an extra Bi atom in fluorosilicate glass (SiOF) with 7% F (charge +2, mean over cells' lowest sites) was studied in DFT-r2SCAN (remark: this method missed its lab check; the glass is a bond-switching model), where its distance from Bi to its nearest atom equals 2.42 Å.
Bi on W's site at the 1/2⟨111⟩ 71° mixed dislocation in W [Im-3m] (Burgers vector 1/2⟨111⟩, line along ⟨111⟩, glide plane (110), one defect per 8.2 Å of line) was studied in DFT-PBEsol, where its distance from Bi to its nearest atom (in the bulk) equals 2.8 Å and its Löwdin charge of Bi (in the bulk) equals 0.06 e.
Within DFT-r2SCAN, Bi_Si at a Lomer edge dislocation in Si [Fd-3m, No. 227] (Burgers vector 1/2⟨110⟩, line along ⟨110⟩, glide plane (001), core structure: 5/7 ring, one defect per 15.4 Å of line) (remark: the crystal between the cell's cores is strongly sheared) is found to have a distance from Bi to its nearest atom (at the core, charge +1) of 2.7 Å, a Löwdin charge of Bi (at the core, charge +1) of 0.25 e, a distance of its best site from the core's centre (charge +1) of 3.0 Å and an excess Voronoi volume of its best site in the clean core (charge +1) of 20.7 %.
Within DFT-r2SCAN, an extra Bi atom in organosilicate glass (SiCOH) with one methyl group to each Si (charge state +1, ground-state site in each structural model, averaged over models) (remark: this method missed its lab check; the glass is a bond-switching model) is found to have a distance from Bi to its nearest atom of 1.80 Å.
Bi_Ta at the 1/2⟨111⟩ edge dislocation in Ta [Im-3m, No. 229] (1/2⟨111⟩(110) slip system, dislocation line along ⟨112⟩, one defect every 8.0 Å along the dislocation) was studied in DFT-PBEsol, where its distance from Bi to its nearest atom (at the core) equals 2.89 Å, its Löwdin charge of Bi (at the core) equals -0.07 e, its distance of its best site from the core's centre equals 1.9 Å and its excess Voronoi volume of its best site in the clean core equals 11.5 %.
Within DFT-r2SCAN, an excess Bi atom in non-crystalline Al₂O₃ (charge state 0, ground-state site in each structural model, averaged over models) (remark: this method missed its lab check; a learned potential made the glass) is found to have a distance from Bi to its nearest atom of 2.25 Å.